First-principles data

crystal	symmetry	system	functional	result
EuMnSbF	P4/nmm	-	r²SCAN shifted to the HSE06 gap	n_⊥c (λ = 589 nm) 2.89; n_c(589 nm) 2.90
tritin tetraoxide (Sn3O4)	P21/c	Mössbauer signal from 119Sn nuclei	r²SCAN+rVV10	average Mössbauer isomer shift (IS) referenced to CaSnO3 or SnO2 1.76 mm/s
Sr3Pd3Ga8	C2/m	-	r²SCAN	average QTAIM charge of Sr 1.32 e; average QTAIM charge of Pd -0.93 e; average QTAIM charge of Ga -0.15 e
TiRuRhZn	P4mm	-	r²SCAN	reflectance at 450 nm 56 %; reflectance at 550 nm 53 %; reflectance at 633 nm 54 %; reflectance at 650 nm 54 %
PdGeSbO6	C2/c	-	r²SCAN	hull distance 78 meV per atom; cohesive energy (E_coh) 4.29 eV atom⁻¹; theoretical density 6.73 g/cc; ΔH_f (incl. SOC) -1.227 eV atom⁻¹
ThAg2P2	P-3m1	-	r²SCAN	E_form -0.77 eV atom⁻¹
IrBi4	R-3m	-	r²SCAN+rVV10	G 8.8 GPa; elastic modulus 24.1 GPa; Poisson's ratio (μ) 0.37; theoretical density 10.7 g/cc; B 27.0 GPa; elastic anisotropy (universal index) 1.2
Dy3CoAlS7	P63	-	r²SCAN	average QTAIM charge of Dy 1.99 e; average QTAIM charge of Co 0.94 e; average QTAIM charge of Al 2.36 e; average QTAIM charge of S -1.32 e
CoNi6Zn	P4/mmm	-	r²SCAN	real part of the dielectric constant at a wavelength of 633 nm -13; ε_2 at 633 nm 23
Ba3SrCa3	P6/mmm	-	r²SCAN	E_form 0.01 eV atom⁻¹
Nb3V3N	Fd-3m	-	r²SCAN	K_0 221 GPa
BaMgAl	Pnma	-	r²SCAN	E_form -0.14 eV atom⁻¹